First-principles data

Q: What does PBEsol give for NaGeAs (No. 186)?
A: The elastic constant C33 is 50.78 GPa, the elastic constant C44 is 16.24 GPa, the Poisson's ratio (Hill average) is 0.236, the longitudinal speed of sound in a polycrystal is 4.120 km/s, the transverse speed of sound in a polycrystal is 2.421 km/s and the elastic Debye temperature is 279.7 K.